Relaxed structures from a DFT study of these cases:
- Mo(CO)6 adsorbed on a full inhibitor layer of butanal (bound by butanal → C4H7O* + ½ H2; 5.6 per nm²) on bare TiN(100)
- the reaction Mo(CO)6 → Mo(CO)5* + CO* at a full inhibitor layer of butanal (bound by butanal → C4H7O* + ½ H2; 5.6 per nm²) on bare TiN(100)
- the reaction [C4H7O]* + Mo(CO)6 → [C4H7O]Mo(CO)5* + CO at a full inhibitor layer of butanal (bound by butanal → C4H7O* + ½ H2; 5.6 per nm²) on bare TiN(100)
- Mo(CO)6 adsorbed on a full inhibitor layer of butanal (bound by butanal → C4H7O* + ½ H2; 5.6 per nm²), less one molecule per cell, on bare TiN(100)
- the reaction Mo(CO)6 → Mo(CO)5* + CO* at a full inhibitor layer of butanal (bound by butanal → C4H7O* + ½ H2; 5.6 per nm²), less one molecule per cell, on bare TiN(100)
- the reaction [C4H7O]* + Mo(CO)6 → [C4H7O]Mo(CO)5* + CO at a full inhibitor layer of butanal (bound by butanal → C4H7O* + ½ H2; 5.6 per nm²), less one molecule per cell, on bare TiN(100)

They can include metastable forms and reference structures, such as a clean host or a free molecule. Learned potentials proposed many of the starting structures, and made any amorphous part.

A slab (C46H70MoN80O16Ti80), relaxed in r2SCAN+rVV10 with the first 80 atoms held:
293
Lattice="13.3585 0 0 0 13.3585 0 0 0 32.5" pbc="T T F"
N 0 0 6
N 6.679 0 6
Ti 4.676 0.668 6
Ti 11.355 0.668 6
N 2.672 1.336 6
N 9.351 1.336 6
Ti 0.668 2.004 6
Ti 7.347 2.004 6
N 5.343 2.672 6
N 12.023 2.672 6
Ti 3.34 3.34 6
Ti 10.019 3.34 6
N 1.336 4.008 6
N 8.015 4.008 6
Ti 6.011 4.676 6
Ti 12.691 4.676 6
N 4.008 5.343 6
N 10.687 5.343 6
Ti 2.004 6.011 6
Ti 8.683 6.011 6
N 0 6.679 6
N 6.679 6.679 6
Ti 4.676 7.347 6
Ti 11.355 7.347 6
N 2.672 8.015 6
N 9.351 8.015 6
Ti 0.668 8.683 6
Ti 7.347 8.683 6
N 5.343 9.351 6
N 12.023 9.351 6
Ti 3.34 10.019 6
Ti 10.019 10.019 6
N 1.336 10.687 6
N 8.015 10.687 6
Ti 6.011 11.355 6
Ti 12.691 11.355 6
N 4.008 12.023 6
N 10.687 12.023 6
Ti 2.004 12.691 6
Ti 8.683 12.691 6
Ti 0 0 8.112
Ti 6.679 0 8.112
N 4.676 0.668 8.112
N 11.355 0.668 8.112
Ti 2.672 1.336 8.112
Ti 9.351 1.336 8.112
N 0.668 2.004 8.112
N 7.347 2.004 8.112
Ti 5.343 2.672 8.112
Ti 12.023 2.672 8.112
N 3.34 3.34 8.112
N 10.019 3.34 8.112
Ti 1.336 4.008 8.112
Ti 8.015 4.008 8.112
N 6.011 4.676 8.112
N 12.691 4.676 8.112
Ti 4.008 5.343 8.112
Ti 10.687 5.343 8.112
N 2.004 6.011 8.112
N 8.683 6.011 8.112
Ti 0 6.679 8.112
Ti 6.679 6.679 8.112
N 4.676 7.347 8.112
N 11.355 7.347 8.112
Ti 2.672 8.015 8.112
Ti 9.351 8.015 8.112
N 0.668 8.683 8.112
N 7.347 8.683 8.112
Ti 5.343 9.351 8.112
Ti 12.023 9.351 8.112
N 3.34 10.019 8.112
N 10.019 10.019 8.112
Ti 1.336 10.687 8.112
Ti 8.015 10.687 8.112
N 6.011 11.355 8.112
N 12.691 11.355 8.112
Ti 4.008 12.023 8.112
Ti 10.687 12.023 8.112
N 2.004 12.691 8.112
N 8.683 12.691 8.112
Ti 4.668 0.646 10.229
Ti 11.366 0.661 10.221
N 2.675 1.341 10.23
Ti 0.668 1.987 10.22
Ti 7.35 2.02 10.221
N 5.339 2.661 10.245
N 12.021 2.677 10.225
Ti 3.35 3.363 10.219
Ti 10 3.35 10.212
N 1.328 4.006 10.246
Ti 6.013 4.659 10.227
Ti 12.678 4.712 10.21
Ti 2.014 6.007 10.236
Ti 8.712 6.006 10.22
N 6.687 6.682 10.249
Ti 4.666 7.349 10.227
Ti 11.354 7.355 10.231
Ti 0.642 8.668 10.228
Ti 7.359 8.714 10.219
Ti 3.37 10.04 10.221
Ti 10.033 9.993 10.225
N 1.338 10.677 10.237
Ti 5.999 11.334 10.222
Ti 12.688 11.364 10.227
N 10.683 12.017 10.236
Ti 1.996 12.69 10.224
Ti 8.677 12.676 10.224
N 6.678 13.356 10.24
N 9.352 1.332 10.251
N 8.012 4.011 10.264
N 4.012 5.348 10.266
N 10.688 5.349 10.261
N 0.003 6.684 10.274
N 2.667 8.025 10.26
N 9.351 8.011 10.273
N 5.347 9.344 10.265
N 12.025 9.352 10.27
N 8.02 10.69 10.266
N 4.007 12.026 10.267
N 0.001 13.356 10.264
Ti 2.663 1.329 12.211
Ti 12.035 2.652 12.196
N 12.681 4.655 12.241
Ti 6.668 6.673 12.23
Ti 1.329 10.698 12.213
Ti 10.695 12.047 12.218
Ti 6.67 13.355 12.219
N 4.669 0.67 12.338
N 11.352 0.674 12.337
Ti 9.335 1.34 12.321
N 0.666 2.004 12.329
N 7.329 1.976 12.308
Ti 5.345 2.679 12.312
N 3.311 3.329 12.296
N 10.044 3.339 12.269
Ti 1.335 4.015 12.297
N 6.04 4.676 12.313
N 2.036 6.016 12.318
N 8.67 5.99 12.286
N 4.681 7.329 12.305
N 11.363 7.35 12.312
Ti 2.694 8.01 12.29
N 0.673 8.695 12.348
N 7.336 8.684 12.282
N 3.325 10.036 12.278
N 10.029 10.03 12.304
N 6.009 11.362 12.324
N 12.694 11.366 12.315
N 2.001 12.691 12.317
N 8.688 12.711 12.321
Ti 8.012 4.002 12.439
Ti 13.35 6.691 12.447
Ti 4.005 5.336 12.451
Ti 10.694 5.326 12.534
Ti 9.356 8.009 12.501
Ti 5.359 9.369 12.472
Ti 8.031 10.688 12.501
Ti 0 0.009 12.579
Ti 12.032 9.361 12.575
Ti 3.992 12.033 12.587
O 0.148 6.306 14.313
O 9.1 7.951 14.308
O 5.116 9.19 14.326
O 8.031 10.821 14.342
O 8.177 3.635 14.358
O 4.224 5.05 14.368
O 10.751 5.321 14.356
O 11.949 9.398 14.41
O 3.932 12.05 14.416
O 0.025 13.355 14.399
H 3.77 2.424 14.621
C 9.152 2.841 14.724
H 12.89 3.74 14.705
C 5.026 4.104 14.807
C 0.911 5.329 14.754
H 2.642 9.867 14.809
H 8.227 0.916 14.873
C 9.155 1.483 14.866
C 4.773 2.764 14.857
H 10.097 3.355 14.917
C 0.564 4.019 14.893
C 4.182 8.471 14.942
H 11.28 1.311 15.046
H 1.926 5.615 15.04
H 1.483 2.104 15.209
H 6.003 4.441 15.17
H 7.946 5.796 15.239
C 2.908 8.872 15.156
H 10.223 10.179 15.197
H 6.326 11.601 15.166
H 10.446 13.155 15.232
H 4.53 7.508 15.317
C 8.172 7.878 15.259
C 7.401 11.474 15.316
H 5.61 0.85 15.379
C 11.115 9.597 15.436
H 0.307 10.938 15.355
C 10.383 0.861 15.488
C 10.944 5.808 15.582
H 1.105 7.784 15.588
C 1.413 3.085 15.7
C 7.612 6.733 15.679
H 10.775 6.879 15.673
H 7.913 8.841 15.694
C 3.617 12.303 15.686
C 0.113 12.989 15.678
C 5.586 1.879 15.755
H 6.616 2.239 15.79
H 2.424 3.492 15.763
H 2.897 13.112 15.826
C 1.961 8.214 16.117
C 0.276 11.732 16.099
H 0.051 0.462 16.377
C 8.018 11.926 16.416
H 11.513 3.999 16.472
H 5.709 6.225 16.535
H 3.081 6.37 16.52
H 4.805 10.809 16.521
H 9.089 11.769 16.514
C 11.34 5.061 16.621
H 1.531 9.015 16.728
C 11.298 9.072 16.653
C 4.12 11.627 16.728
C 6.67 6.661 16.843
H 12.186 8.467 16.826
H 5.972 8.722 16.914
C 10.449 1.035 17.005
H 3.952 1.518 17.148
H 13.204 2.512 17.11
C 0.868 2.898 17.118
C 2.595 7.19 17.053
C 4.976 1.898 17.16
H 10.421 2.096 17.264
H 6.242 12.638 17.292
H 11.368 0.606 17.404
H 9.472 9.834 17.432
H 9.609 0.555 17.506
H 4.939 2.925 17.533
C 0.443 11.324 17.524
C 7.306 12.616 17.526
H 7.623 0.308 17.588
O 7.992 3.282 17.556
H 0.856 3.853 17.648
H 7.081 5.934 17.556
C 6.417 7.973 17.574
H 1.459 10.934 17.639
H 1.488 2.198 17.686
H 1.841 6.751 17.709
H 3.357 7.66 17.679
C 10.283 9.171 17.746
H 13.145 10.469 17.714
H 5.548 1.292 17.863
H 9.814 8.186 17.884
C 11.653 5.608 17.976
H 7.347 8.389 17.967
H 12.739 5.75 18.073
H 11.21 6.601 18.087
C 3.821 11.931 18.162
H 2.898 12.514 18.236
H 5.734 7.818 18.412
H 0.809 13.28 18.424
C 7.612 3.559 18.596
C 0.194 12.391 18.578
H 4.605 12.572 18.586
H 12.508 12.709 18.582
H 2.985 9.976 18.66
H 7.202 10.908 18.86
C 7.545 11.946 18.879
H 11.659 3.712 19.036
H 10.104 4.539 19.046
H 4.701 10.145 19.007
C 3.744 10.672 19.024
H 11.216 10.654 19.035
C 11.183 4.694 19.104
C 10.844 9.629 19.091
H 8.61 11.935 19.127
O 4.311 5.332 19.172
H 11.675 8.991 19.405
C 5.259 4.899 19.639
H 0.423 12 19.572
H 7.017 12.466 19.682
H 10.079 9.586 19.868
H 11.416 5.112 20.085
O 8.489 6.886 20.138
H 3.514 10.918 20.062
C 7.936 5.895 20.259
Mo 6.959 4.095 20.466
O 5.447 1.294 20.749
C 5.989 2.295 20.653
C 8.661 3.267 21.27
O 9.61 2.806 21.704
C 6.327 4.653 22.341
O 5.975 4.966 23.381

A slab (C46H70MoN80O16Ti80), relaxed in r2SCAN+rVV10 with the first 80 atoms held:
293
Lattice="13.3585 0 0 0 13.3585 0 0 0 32.5" pbc="T T F"
N 0 0 6
N 6.679 0 6
Ti 4.676 0.668 6
Ti 11.355 0.668 6
N 2.672 1.336 6
N 9.351 1.336 6
Ti 0.668 2.004 6
Ti 7.347 2.004 6
N 5.343 2.672 6
N 12.023 2.672 6
Ti 3.34 3.34 6
Ti 10.019 3.34 6
N 1.336 4.008 6
N 8.015 4.008 6
Ti 6.011 4.676 6
Ti 12.691 4.676 6
N 4.008 5.343 6
N 10.687 5.343 6
Ti 2.004 6.011 6
Ti 8.683 6.011 6
N 0 6.679 6
N 6.679 6.679 6
Ti 4.676 7.347 6
Ti 11.355 7.347 6
N 2.672 8.015 6
N 9.351 8.015 6
Ti 0.668 8.683 6
Ti 7.347 8.683 6
N 5.343 9.351 6
N 12.023 9.351 6
Ti 3.34 10.019 6
Ti 10.019 10.019 6
N 1.336 10.687 6
N 8.015 10.687 6
Ti 6.011 11.355 6
Ti 12.691 11.355 6
N 4.008 12.023 6
N 10.687 12.023 6
Ti 2.004 12.691 6
Ti 8.683 12.691 6
Ti 0 0 8.112
Ti 6.679 0 8.112
N 4.676 0.668 8.112
N 11.355 0.668 8.112
Ti 2.672 1.336 8.112
Ti 9.351 1.336 8.112
N 0.668 2.004 8.112
N 7.347 2.004 8.112
Ti 5.343 2.672 8.112
Ti 12.023 2.672 8.112
N 3.34 3.34 8.112
N 10.019 3.34 8.112
Ti 1.336 4.008 8.112
Ti 8.015 4.008 8.112
N 6.011 4.676 8.112
N 12.691 4.676 8.112
Ti 4.008 5.343 8.112
Ti 10.687 5.343 8.112
N 2.004 6.011 8.112
N 8.683 6.011 8.112
Ti 0 6.679 8.112
Ti 6.679 6.679 8.112
N 4.676 7.347 8.112
N 11.355 7.347 8.112
Ti 2.672 8.015 8.112
Ti 9.351 8.015 8.112
N 0.668 8.683 8.112
N 7.347 8.683 8.112
Ti 5.343 9.351 8.112
Ti 12.023 9.351 8.112
N 3.34 10.019 8.112
N 10.019 10.019 8.112
Ti 1.336 10.687 8.112
Ti 8.015 10.687 8.112
N 6.011 11.355 8.112
N 12.691 11.355 8.112
Ti 4.008 12.023 8.112
Ti 10.687 12.023 8.112
N 2.004 12.691 8.112
N 8.683 12.691 8.112
Ti 4.668 0.65 10.225
Ti 11.364 0.661 10.22
N 2.674 1.342 10.229
N 9.351 1.331 10.246
Ti 0.668 1.988 10.221
Ti 7.35 2.022 10.215
N 5.338 2.664 10.242
N 12.021 2.677 10.227
Ti 3.348 3.364 10.217
Ti 10.001 3.35 10.21
N 1.327 4.006 10.248
Ti 6.013 4.662 10.228
Ti 12.677 4.712 10.211
Ti 2.014 6.007 10.237
Ti 8.711 6.009 10.224
Ti 4.668 7.348 10.228
Ti 11.352 7.357 10.234
Ti 0.641 8.666 10.226
Ti 7.363 8.715 10.226
Ti 3.372 10.036 10.217
Ti 10.03 9.995 10.232
N 1.337 10.677 10.234
Ti 6.005 11.331 10.221
Ti 12.686 11.362 10.229
N 10.683 12.016 10.237
Ti 1.996 12.69 10.22
Ti 8.678 12.671 10.224
N 6.679 13.356 10.237
N 8.012 4.013 10.263
N 4.012 5.348 10.268
N 10.688 5.35 10.261
N 0.002 6.683 10.275
N 6.688 6.684 10.253
N 2.668 8.023 10.258
N 9.351 8.013 10.276
N 5.35 9.343 10.267
N 12.024 9.353 10.274
N 8.021 10.689 10.271
N 4.009 12.026 10.262
N 0 13.356 10.262
Ti 6.67 -0.001 12.212
Ti 2.664 1.329 12.209
Ti 12.034 2.651 12.2
N 12.681 4.653 12.243
Ti 6.673 6.672 12.239
Ti 1.331 10.696 12.206
Ti 10.694 12.045 12.222
N 4.671 0.673 12.33
N 11.349 0.675 12.34
Ti 9.334 1.337 12.31
N 0.667 2.003 12.339
N 7.325 1.98 12.294
Ti 5.342 2.679 12.306
N 3.31 3.33 12.29
N 10.042 3.335 12.264
Ti 1.33 4.011 12.299
N 6.041 4.676 12.315
N 2.036 6.016 12.319
N 8.672 5.993 12.293
N 4.68 7.326 12.306
N 11.364 7.351 12.32
Ti 2.692 8.012 12.292
N 0.674 8.694 12.344
N 7.34 8.685 12.296
N 3.33 10.035 12.261
N 10.027 10.036 12.315
N 6.012 11.362 12.323
N 12.697 11.366 12.321
N 2.002 12.69 12.308
N 8.685 12.707 12.322
Ti 8.013 3.999 12.437
Ti 4.005 5.337 12.456
Ti 10.692 5.319 12.532
Ti 13.349 6.69 12.451
Ti 9.364 8.015 12.513
Ti 5.359 9.364 12.475
Ti 8.023 10.699 12.545
Ti 3.997 12.034 12.549
Ti 0.004 0.012 12.554
Ti 12.037 9.364 12.591
O 8.199 3.618 14.348
O 0.144 6.304 14.312
O 9.154 7.977 14.331
O 5.086 9.172 14.324
O 4.219 5.031 14.369
O 10.739 5.278 14.354
O 11.987 9.41 14.42
O 7.966 10.832 14.389
O 3.915 12.053 14.378
O 0.026 13.323 14.398
H 3.729 2.405 14.613
C 9.112 2.745 14.701
H 2.642 9.961 14.679
H 7.983 0.952 14.782
C 8.975 1.391 14.819
C 4.736 2.733 14.846
H 12.842 3.771 14.778
C 5.01 4.069 14.798
C 0.903 5.322 14.76
H 10.098 3.174 14.902
C 0.527 4.028 14.942
C 4.101 8.506 14.921
H 1.928 5.598 15.02
H 11.042 0.891 15.149
H 7.934 5.794 15.112
C 2.837 8.966 15.065
H 6.246 11.69 15.113
H 5.995 4.388 15.154
H 9.942 12.886 15.219
H 5.595 0.814 15.311
H 4.395 7.545 15.344
C 8.207 7.866 15.262
H 0.267 11.509 15.344
H 1.312 2.073 15.351
H 0.982 7.953 15.438
H 10.445 10.291 15.443
C 7.259 11.378 15.381
C 10.051 0.584 15.495
C 11.31 9.63 15.549
C 0.022 12.566 15.495
C 10.964 5.766 15.572
C 7.603 6.713 15.591
H 10.993 6.853 15.626
C 3.421 12.342 15.58
H 2.699 13.162 15.604
C 5.547 1.829 15.725
H 2.406 3.416 15.713
H 6.568 2.208 15.794
C 1.365 3.091 15.757
H 7.966 8.806 15.754
C 1.808 8.4 15.998
H 5.659 6.204 16.337
H 1.359 9.257 16.515
H 11.118 3.921 16.567
H 2.837 6.559 16.588
H 4.459 10.853 16.606
C 7.724 11.51 16.632
C 11.162 5.004 16.656
C 6.613 6.598 16.712
H 12.474 8.384 16.741
C 11.62 9.057 16.718
C 3.76 11.681 16.695
C 13.078 13.047 16.706
H 12.822 0.741 16.78
H 5.98 8.673 16.836
H 8.728 11.15 16.847
C 9.959 0.729 17.016
C 2.34 7.421 17.037
H 3.904 1.379 17.083
C 4.92 1.777 17.12
C 0.931 3.078 17.226
H 8.924 0.636 17.34
H 10.306 1.719 17.324
H 13.226 2.852 17.329
H 6.975 5.828 17.405
H 5.983 12.458 17.366
H 4.864 2.786 17.535
C 6.356 7.881 17.487
H 10.551 13.334 17.535
O 7.863 3.278 17.71
H 1.105 4.059 17.675
H 1.526 7.037 17.658
H 3.068 7.908 17.692
H 5.501 1.152 17.798
H 1.492 2.331 17.794
C 6.94 12.104 17.754
H 11.578 6.652 17.907
H 10.227 10.123 17.936
H 0.286 11.359 17.874
C 12.971 12.217 17.943
H 2.403 12.72 17.943
C 11.441 5.575 18.004
H 7.273 8.25 17.954
H 10.061 8.387 18.008
C 10.806 9.195 17.968
H 11.964 11.783 18.003
C 3.247 12.033 18.051
H 7.459 12.987 18.148
H 5.62 7.715 18.278
H 12.385 5.173 18.392
H 2.077 10.224 18.38
H 6.086 10.3 18.609
H 4.017 12.584 18.61
C 7.361 3.576 18.691
H 9.385 5.703 18.651
O 3.911 5.139 18.852
C 2.848 10.814 18.88
C 6.708 11.14 18.918
C 10.329 5.291 19.014
H 3.708 10.159 19.038
H 0.869 0.083 19.238
H 10.196 4.215 19.152
C 11.639 9.142 19.248
C 13.225 13.011 19.22
H 12.513 0.478 19.304
H 12.195 8.203 19.311
H 12.367 9.953 19.286
H 7.654 10.731 19.284
C 4.814 4.753 19.435
H 6.214 11.645 19.751
H 2.469 11.111 19.86
H 10.549 5.734 19.989
H 11.003 9.212 20.132
H 13.112 12.383 20.106
C 5.646 2.179 20.548
Mo 6.451 4.065 20.47
C 7.24 5.967 20.461
O 7.662 7.026 20.502
O 5.197 1.131 20.606
C 8.127 3.406 21.458
O 9.069 3.046 21.993
C 5.53 4.496 22.253
O 5.019 4.723 23.248

A slab (C40H70N80O10Ti80), relaxed in r2SCAN+rVV10 with the first 80 atoms held:
280
Lattice="13.3585 0 0 0 13.3585 0 0 0 27.5" pbc="T T F"
N 0 0 6
N 6.679 0 6
Ti 4.676 0.668 6
Ti 11.355 0.668 6
N 2.672 1.336 6
N 9.351 1.336 6
Ti 0.668 2.004 6
Ti 7.347 2.004 6
N 5.343 2.672 6
N 12.023 2.672 6
Ti 3.34 3.34 6
Ti 10.019 3.34 6
N 1.336 4.008 6
N 8.015 4.008 6
Ti 6.011 4.676 6
Ti 12.691 4.676 6
N 4.008 5.343 6
N 10.687 5.343 6
Ti 2.004 6.011 6
Ti 8.683 6.011 6
N 0 6.679 6
N 6.679 6.679 6
Ti 4.676 7.347 6
Ti 11.355 7.347 6
N 2.672 8.015 6
N 9.351 8.015 6
Ti 0.668 8.683 6
Ti 7.347 8.683 6
N 5.343 9.351 6
N 12.023 9.351 6
Ti 3.34 10.019 6
Ti 10.019 10.019 6
N 1.336 10.687 6
N 8.015 10.687 6
Ti 6.011 11.355 6
Ti 12.691 11.355 6
N 4.008 12.023 6
N 10.687 12.023 6
Ti 2.004 12.691 6
Ti 8.683 12.691 6
Ti 0 0 8.112
Ti 6.679 0 8.112
N 4.676 0.668 8.112
N 11.355 0.668 8.112
Ti 2.672 1.336 8.112
Ti 9.351 1.336 8.112
N 0.668 2.004 8.112
N 7.347 2.004 8.112
Ti 5.343 2.672 8.112
Ti 12.023 2.672 8.112
N 3.34 3.34 8.112
N 10.019 3.34 8.112
Ti 1.336 4.008 8.112
Ti 8.015 4.008 8.112
N 6.011 4.676 8.112
N 12.691 4.676 8.112
Ti 4.008 5.343 8.112
Ti 10.687 5.343 8.112
N 2.004 6.011 8.112
N 8.683 6.011 8.112
Ti 0 6.679 8.112
Ti 6.679 6.679 8.112
N 4.676 7.347 8.112
N 11.355 7.347 8.112
Ti 2.672 8.015 8.112
Ti 9.351 8.015 8.112
N 0.668 8.683 8.112
N 7.347 8.683 8.112
Ti 5.343 9.351 8.112
Ti 12.023 9.351 8.112
N 3.34 10.019 8.112
N 10.019 10.019 8.112
Ti 1.336 10.687 8.112
Ti 8.015 10.687 8.112
N 6.011 11.355 8.112
N 12.691 11.355 8.112
Ti 4.008 12.023 8.112
Ti 10.687 12.023 8.112
N 2.004 12.691 8.112
N 8.683 12.691 8.112
Ti 4.668 0.65 10.225
Ti 11.364 0.661 10.22
N 2.674 1.342 10.23
N 9.351 1.331 10.244
Ti 0.668 1.988 10.221
Ti 7.348 2.022 10.215
N 5.338 2.664 10.244
N 12.021 2.677 10.227
Ti 3.348 3.364 10.218
Ti 10.002 3.35 10.209
N 1.327 4.006 10.249
Ti 6.012 4.662 10.229
Ti 12.678 4.712 10.21
Ti 2.014 6.006 10.237
Ti 8.711 6.01 10.224
Ti 4.669 7.348 10.229
Ti 11.353 7.357 10.233
Ti 0.641 8.666 10.226
Ti 7.362 8.714 10.227
Ti 3.373 10.036 10.217
Ti 10.03 9.995 10.231
N 1.338 10.677 10.234
Ti 6.005 11.331 10.221
Ti 12.686 11.362 10.229
N 10.683 12.016 10.237
Ti 1.997 12.691 10.221
Ti 8.677 12.67 10.224
N 6.678 13.356 10.237
N 8.012 4.013 10.262
N 4.011 5.348 10.268
N 10.688 5.35 10.26
N 0.003 6.684 10.274
N 6.689 6.684 10.254
N 2.668 8.023 10.258
N 9.351 8.013 10.275
N 5.35 9.343 10.267
N 12.024 9.353 10.274
N 8.021 10.689 10.271
N 4.009 12.026 10.262
N 0 13.356 10.262
Ti 6.671 -0.001 12.212
Ti 2.664 1.33 12.211
Ti 12.033 2.651 12.2
N 12.681 4.655 12.242
Ti 6.673 6.672 12.242
Ti 1.331 10.696 12.206
Ti 10.694 12.045 12.221
N 4.671 0.674 12.331
N 11.348 0.675 12.34
Ti 9.333 1.335 12.305
N 0.666 2.003 12.34
N 7.324 1.98 12.291
Ti 5.341 2.678 12.308
N 3.311 3.328 12.294
N 10.043 3.334 12.261
Ti 1.329 4.011 12.3
N 6.04 4.676 12.315
N 2.035 6.016 12.32
N 8.674 5.993 12.292
N 4.68 7.327 12.308
N 11.364 7.351 12.317
Ti 2.692 8.012 12.29
N 0.675 8.694 12.343
N 7.34 8.685 12.294
N 3.33 10.036 12.263
N 10.027 10.037 12.314
N 6.012 11.362 12.322
N 12.697 11.366 12.321
N 2.002 12.69 12.309
N 8.685 12.706 12.322
Ti 8.014 3.998 12.43
Ti 4.003 5.336 12.458
Ti 10.694 5.32 12.531
Ti 13.349 6.691 12.45
Ti 9.363 8.017 12.513
Ti 5.36 9.365 12.477
Ti 8.023 10.699 12.548
Ti 3.998 12.035 12.55
Ti 0.004 0.013 12.554
Ti 12.037 9.363 12.59
O 8.203 3.615 14.341
O 0.138 6.317 14.314
O 9.151 7.991 14.329
O 5.097 9.18 14.327
O 4.204 5.025 14.366
O 10.74 5.275 14.351
O 11.991 9.401 14.418
O 7.961 10.823 14.39
O 3.919 12.064 14.379
O 0.022 13.325 14.398
H 3.731 2.391 14.68
C 9.109 2.732 14.687
H 2.647 9.956 14.685
H 7.953 0.959 14.783
C 8.953 1.382 14.816
H 12.815 3.792 14.769
C 5.004 4.072 14.802
C 0.887 5.331 14.77
C 4.736 2.739 14.897
H 10.104 3.146 14.871
C 0.502 4.039 14.942
C 4.12 8.516 14.938
H 1.91 5.603 15.043
H 7.93 5.788 15.008
H 5.994 4.4 15.131
C 2.852 8.967 15.081
H 6.267 11.716 15.131
H 11.011 0.858 15.159
H 9.892 12.866 15.227
C 8.212 7.844 15.263
H 5.629 0.847 15.411
H 1.273 2.08 15.366
H 4.424 7.563 15.372
C 7.267 11.36 15.394
H 0.297 11.522 15.357
C 10.014 0.563 15.499
C 7.601 6.679 15.536
H 1.009 7.936 15.458
H 10.517 10.345 15.481
C 0.022 12.572 15.499
C 10.902 5.75 15.584
H 10.943 6.836 15.648
C 11.344 9.635 15.56
C 3.43 12.367 15.579
H 2.714 13.194 15.597
C 5.572 1.874 15.793
H 6.589 2.27 15.831
C 1.318 3.098 15.775
H 2.361 3.42 15.76
H 7.989 8.759 15.808
C 1.83 8.395 16.016
H 5.654 6.175 16.27
H 1.368 9.248 16.53
H 10.955 3.897 16.569
H 2.866 6.561 16.615
H 4.459 10.879 16.614
C 11.01 4.977 16.672
C 6.627 6.497 16.662
H 12.452 8.304 16.716
C 11.639 9.026 16.715
C 7.729 11.436 16.651
C 3.765 11.712 16.699
C 13.048 13.05 16.703
H 12.765 0.738 16.77
H 8.717 11.029 16.857
C 9.906 0.718 17.018
H 6.051 8.566 16.962
C 2.371 7.427 17.062
H 3.955 1.471 17.194
C 4.977 1.858 17.205
C 0.834 3.084 17.228
H 8.864 0.654 17.329
H 10.277 1.7 17.327
H 13.127 2.851 17.292
H 6.97 5.652 17.275
H 6.028 12.437 17.415
C 6.423 7.719 17.543
H 4.947 2.873 17.609
H 10.471 13.312 17.552
H 0.98 4.068 17.681
H 1.559 7.05 17.69
H 3.101 7.923 17.706
H 1.379 2.343 17.818
C 6.966 12.023 17.79
H 5.566 1.235 17.88
H 0.266 11.367 17.87
C 12.948 12.223 17.942
H 2.407 12.761 17.938
C 11.155 5.53 18.049
H 11.461 6.575 17.982
H 7.359 8.033 18.012
H 10.085 8.422 18.044
C 10.859 9.201 17.981
H 10.316 10.151 17.955
H 11.942 11.787 18.007
C 3.246 12.068 18.051
H 7.526 12.861 18.221
H 5.702 7.509 18.336
H 9.07 6.003 18.384
H 2.07 10.262 18.364
H 11.958 5.002 18.578
H 6.046 10.214 18.567
H 4.017 12.613 18.614
H 9.528 4.394 18.942
C 9.865 5.431 18.868
C 2.833 10.85 18.876
C 6.689 11.023 18.914
H 3.69 10.195 19.048
H 0.846 0.091 19.234
C 11.72 9.124 19.241
C 13.202 13.019 19.218
H 12.49 0.485 19.301
H 12.233 8.161 19.303
H 12.485 9.901 19.25
H 7.618 10.572 19.272
H 2.439 11.148 19.849
H 6.202 11.51 19.762
H 10.005 5.817 19.88
H 11.111 9.234 20.14
H 13.09 12.391 20.104
